DFT results

Compound & Symmetry & Theory & Remark & Mixing energy relative to SiGe and SiC in the Imm2 structure [meV atom⁻¹] \\
\hline
ordered Si1.5Ge0.5C & C2, monoclinic & PBE & doubtful: it includes the strain energy of another functional's geometry & 70.30 \\